DFT results

The reaction Si-H* + MoCl5 → Si-Cl* + MoHCl4 on H-passivated Si(100)-2×1 with each dimer atom bonded to one H (1.18 nm² surface unit cell) was studied in r²SCAN+rVV10, where its bond distance of the new Si-Cl bond in the final state equals 2.08 angstrom.